Calculated properties

SiHCl3 adsorbed on bare anatase TiO2(101), coverage 0.86 per nm², intact by r2SCAN+rVV10 (remark: not checked against measurements; at best metastable, as a reacted form is lower in r2SCAN+rVV10) → adsorption energy (negative if bound) -0.72 eV
SiHF3 adsorbed on Mo(110) by optB88-vdW//rev-vdW-DF2 (remark: the same calculation in rev-vdW-DF2 missed its lab check; some starts fell apart, so it may be short-lived) → adsorption energy (negative if bound) -0.29 eV, formation energy (against HF(g), SiH4(g) and H2(g)) -4.36 eV